Calculated properties

amorphous InGaO_x (In/Ga = 1/5), O atom (bonded to 3 Ga; 2.49 Å from the defect) at interstitial H (charge -1; as a hydroxyl; nearest metals Ga at 2.6 Å, Ga at 2.6 Å, Ga at 2.7 Å, Ga at 2.8 Å and Ga at 3.0 Å)
functional: r²SCAN
remark: such values missed their lab check; a learned potential made the glass; metals trap two of the electrons, and in HSE06 such forms are almost never as stable as charge +1; includes a lasting rearrangement of the glass
¹⁷O NMR quadrupolar coupling parameter C_Q: 4.26 MHz
electric field gradient asymmetry parameter: 0.20

Si(100)-(2×1), with one OH and one H on each dimer, and every OH on the same side of the row, reaction O-H* + O-InMe2* → (O)2InMe* + CH4 (later ligand exchange; following O-H* + InMe3 → O-InMe2* + CH4; the grafted In is bonded to one O and one OH of the surface), 1.18 nm² cell
functional: HSE06-D3(BJ)//r2SCAN+rVV10
remark: its k-points omit Γ, so the gap may be too wide
calculated E_gap (thin slab, incl. surface states, before reaction): 1.95 eV
pre-reaction HOMO level of the slab relative to E_vac: -4.96 eV
pre-reaction slab LUMO (vs. vacuum): -3.02 eV
calculated thin-slab band gap including surface states at the transition state: 1.95 eV
calculated thin-slab Eg including surface states after reaction and desorption of any gaseous byproduct: 1.91 eV
post-reaction HOMO level of the slab relative to E_vac (any gaseous by-product removed): -4.75 eV

α-cristobalite SiO2(101) with 4.9 single silanols per nm², gain peak (mostly the antisymmetric C-H stretch of CH3 bonded to N; the 3rd highest in wavenumber of 3 such) in the infrared difference spectrum (after less before, reacting groups only, field normal to the surface, 20 cm-1 line width) of the step O-H* + HfCp(NMe2)3 → O-Hf(NMe2)3* + CpH, 1.6 nm² cell
functional: r2SCAN+rVV10
remark: such values missed their lab check in r2SCAN+rVV10; the product may have lower forms
harmonic frequency ω: 2964 cm-1

a Si vacancy with added 3 H near the interface of SiO2 on Si(001) (model 2), 2.7 Å into the Si from interface 1
functional: HISS
remark: one site in one model; one charge is only metastable; includes a wider rearrangement of the stack; the same calculation in HSE06 missed its lab check
Fermi energy relative to the Si VBM at which charge states 0 and -1 are equally stable: 1.51 eV

splitting of chemisorbed NH3 into adsorbed NH2 and a hydrogen adatom on Si-terminated Mo5Si3(110)
functional: rev-vdW-DF2
remark: not checked against measurements
ΔEr (each adsorbed species calculated separately): -0.86 eV

hydroxylated rutile SnO2(110), 4.7 OH_t and 4.7 OH_b per nm², N atom (in C4H12N2Sn; bonded to 2 C and Sn) of the adsorbed product of the step O-H* + O-Sn(NMe2)3* → (O)2Sn(NMe2)2* + HNMe2 (earlier: Sn(NMe2)4 binds at O-H and loses NMe2 as HNMe2), coverage 0.78 × 10¹⁴ cm⁻²
functional: r2SCAN ΔSCF on r2SCAN+rVV10 geometries
remark: its lab check passed, but had no case like this; the product may have lower forms
N 1s binding energy (referenced to the vacuum level of the adsorbate-free surface, calibrated to one measured line): 403.68 eV

MFM capacitor at 0 V (ferroelectric: Pca21 Hf0.5Zr0.5O2 (111), both electrodes: Ir (111)), 6 cation planes thick, ordered alloy, fcc Ir strained to fit the film, abrupt single-domain model, polarization counted from cubic fluorite, with 1/2 O added for each outermost cation at its top interface, polarized toward the top interface
functional: PBEsol on r2SCAN+rVV10 geometries
remark: the same calculation in HSE06 missed its lab check
conduction-band offset from the electrode Fermi level (P away from the interface): 1.89 eV
electron barrier Φe at the interface with positive bound polarization charge: 2.28 eV
hole barrier height for polarization directed away from the interface: 2.15 eV
hole Schottky barrier height with polarization pointing toward the interface: 1.76 eV

amorphous InGaZnO4 with 6.9 OH per nm², band of the Si-H stretch of SiH3 bonded to O (the highest in wavenumber of 3 such; one mode per cell) at the reacting site before the step O-SiH3* + H2O → O-SiH2(OH)* + H2 (earlier: SiH3(NiPr2) binds at O-H and loses NiPr2 as HNiPr2), 1.2 nm² cell
functional: rev-vdW-DF2
remark: not checked against measurements; one small patch, and a learned potential made the glass
IR intensity per cell from the dynamic dipole normal to the surface: 35 km/mol